DFT (r2SCAN) predicts that Ba2CaSnTe4 [P2/m, no. 10] (remark: without LO-TO splitting) has an ω_max(Γ) of 168 cm-1.
r²SCAN+D3(BJ) gives Mo2ReSSe5 [Cm] (-2.4% biaxial strain in the (001) plane, other dimensions held) (remark: without LO-TO splitting) an ω_max(Γ) of 392 cm-1.
HSEsol predicts that Fr2AsOCl4F [I4mm, no. 107] (-2.4% [001] uniaxial strain, lateral dimensions fixed) (remark: without LO-TO splitting) has an ω_max(Γ) of 873 cm-1.
MACE-MPA-0 (machine-learned potential) predicts that Rb2YScS4 [P2/m, no. 10] (remark: without LO-TO splitting) has an ω_max(Γ) of 290 cm-1.
DFT (r2SCAN) gives Sn7Se5Te2 [R-3m, no. 166] (sheared by +2.25% between the [11-20] and [0001] axes) (remark: without LO-TO splitting) an ω_max(Γ) of 153 cm-1.
hybrid DFT (HSE06) predicts that SrLuSb [I4/mmm, no. 139] (remark: without LO-TO splitting) has an ω_max(Γ) of 128 cm-1.
hybrid DFT (HSE06) predicts that Y2RuPtZn [Imm2, no. 44] (remark: without LO-TO splitting) has an ω_max(Γ) of 225 cm-1.
PET-OMat-S (machine-learned potential) predicts that Li2CaBr4 [C2/m, no. 12] (remark: without LO-TO splitting) has an ω_max(Γ) of 335 cm-1.